DFT results

We ran SevenNet-l3i5 (machine-learned potential) on the AsFSrZn(100) surface (space group P4/nmm, no. 129) (film thickness 8.1 Å) and found that its γ<sub>surf</sub> is 0.56 J/m2.